PBEsol predicts that ordered Ga₀.₇₅Al₀.₂₅N [P3m1] (+3.6% shear strain between [0001] and [1-100]) has a mean distance to the nearest neighbour of 1.922 Å, a shortest distance from Al to its first shell of neighbours of 1.896 Å and a longest distance from Al to its first shell of neighbours of 1.927 Å.